According to HSE06, a S-on-Te substitution (S(Te)) in tetragonal Cu₂ZnAlTe₄ (space group I4̄2m, #121) (substitution level 1/16) has an energy of substitution of -0.5 eV.
At the PET-OMat-S (machine-learned potential) level, As substituting for Si in Sc3Si2 (space group P4/mbm) (1 in 12) shows an energy of substitution of -0.8 eV.
According to HSE06, an As-on-N substitution (As(N)) in cubic silver tetracyanoborate (space group P4̄3m, #215) (substitution level 1/16) has an energy of substitution of 2.3 eV.
At the r2SCAN+rVV10 level, a Ni-on-Pt substitution (Ni(Pt)) (site 1 of 2) in D022 VPt₃ (substitution level 1/24) (remark: doubtful) shows an energy of substitution of 0.2 eV.